Computed values

Ti(NMe2)4 adsorbed on bare Co(0001), adsorbed as the whole molecule, 0.68 per square nanometre by vdW-DF2 → min. d(N–Co), adsorbate N to surface Co 2.20 Å